Relaxed structures from a DFT study of the reaction Co(CH2CHCH2)(CO)3* → Co(CO)3* + CH2CHCH2* on Co/Si-terminated CoSi(100) precovered with 6.4 Cl per nm²

They can include metastable forms and reference structures, such as a clean host or a free molecule. Learned potentials proposed many of the starting structures, and made any amorphous part.

A slab (Cl10Co64Si64), relaxed in rev-vdW-DF2 with the first 64 atoms held:
138
Lattice="12.4992 0 0 0 12.4992 0 0 0 25" pbc="T T F"
Co 0 2.219 6
Co 6.25 2.219 6
Co 3.125 5.344 6
Co 9.374 5.344 6
Co 0 8.469 6
Co 6.25 8.469 6
Co 3.125 11.594 6
Co 9.374 11.594 6
Si 0.983 0 6.055
Si 7.232 0 6.055
Si 4.107 3.125 6.055
Si 10.357 3.125 6.055
Si 0.983 6.25 6.055
Si 7.232 6.25 6.055
Si 4.107 9.374 6.055
Si 10.357 9.374 6.055
Si 4.687 0.58 6.874
Si 10.937 0.58 6.874
Co 2.468 1.562 6.929
Co 8.718 1.562 6.929
Si 1.562 3.704 6.874
Si 7.812 3.704 6.874
Co 5.593 4.687 6.929
Co 11.842 4.687 6.929
Si 4.687 6.829 6.874
Si 10.937 6.829 6.874
Co 2.468 7.812 6.929
Co 8.718 7.812 6.929
Si 1.562 9.954 6.874
Si 7.812 9.954 6.874
Co 5.593 10.937 6.929
Co 11.842 10.937 6.929
Co 4.687 2.468 8.21
Co 10.937 2.468 8.21
Co 1.562 5.593 8.21
Co 7.812 5.593 8.21
Co 4.687 8.718 8.21
Co 10.937 8.718 8.21
Co 1.562 11.842 8.21
Co 7.812 11.842 8.21
Si 0.58 1.562 8.264
Si 6.829 1.562 8.264
Si 3.704 4.687 8.264
Si 9.954 4.687 8.264
Si 0.58 7.812 8.264
Si 6.829 7.812 8.264
Si 3.704 10.937 8.264
Si 9.954 10.937 8.264
Co 5.344 0 9.139
Co 11.594 0 9.139
Si 3.125 0.983 9.084
Si 9.374 0.983 9.084
Co 2.219 3.125 9.139
Co 8.469 3.125 9.139
Si 0 4.107 9.084
Si 6.25 4.107 9.084
Co 5.344 6.25 9.139
Co 11.594 6.25 9.139
Si 3.125 7.232 9.084
Si 9.374 7.232 9.084
Co 2.219 9.374 9.139
Co 8.469 9.374 9.139
Si 0 10.357 9.084
Si 6.25 10.357 9.084
Co 0.02 2.222 10.412
Co 6.272 2.206 10.422
Co 3.134 5.343 10.412
Co 9.361 5.328 10.432
Co 0.022 8.469 10.399
Co 6.262 8.477 10.41
Co 3.141 11.593 10.422
Co 9.369 11.593 10.435
Si 0.996 0.001 10.488
Si 4.117 3.117 10.456
Si 10.362 3.108 10.49
Si 7.232 6.237 10.52
Si 0.978 6.254 10.465
Si 4.112 9.375 10.479
Si 10.354 9.363 10.473
Si 7.231 12.471 10.541
Si 4.684 0.546 11.319
Si 10.95 0.566 11.294
Co 2.469 1.571 11.319
Si 1.578 3.689 11.309
Si 7.835 3.667 11.321
Co 5.606 4.644 11.33
Co 11.865 4.652 11.329
Si 4.694 6.802 11.303
Si 10.902 6.789 11.336
Co 2.473 7.793 11.323
Co 8.737 7.766 11.324
Si 1.58 9.947 11.322
Si 7.832 9.932 11.324
Co 11.88 10.912 11.278
Co 8.748 1.511 11.385
Co 5.624 10.901 11.365
Co 4.696 2.476 12.547
Co 11.024 8.739 12.537
Co 11.026 2.483 12.601
Co 1.573 5.615 12.551
Co 4.684 8.708 12.558
Co 1.62 11.903 12.622
Si 3.664 4.661 12.729
Si 9.958 4.66 12.716
Co 7.771 5.53 12.673
Si 0.587 7.784 12.741
Si 6.815 7.805 12.741
Si 0.621 1.548 12.841
Si 6.801 1.54 12.752
Si 3.705 10.871 12.781
Si 10.008 10.909 12.761
Co 7.79 11.786 12.76
Co 5.269 6.184 13.426
Co 8.526 9.287 13.376
Co 5.314 12.4 13.441
Co 11.6 12.44 13.384
Si 3.194 0.954 13.544
Co 2.231 3.037 13.54
Co 8.475 2.995 13.489
Si 6.291 3.953 13.519
Si 0.118 4.056 13.528
Co 11.575 6.221 13.466
Si 3.204 7.148 13.54
Co 2.167 9.324 13.479
Si 0.088 10.333 13.453
Si 9.549 0.956 13.598
Si 6.311 10.148 13.664
Si 9.788 7.523 14.032
Cl 8.331 6.174 14.906
Cl 8.292 12.37 15.057
Cl 4.229 0.342 15.422
Cl 5.508 4.784 15.381
Cl 11.851 4.936 15.393
Cl 2.447 8.028 15.439
Cl 8.676 3.067 15.65
Cl 9.38 9.05 15.602
Cl 2.308 3.233 15.688
Cl 5.898 9.857 15.713
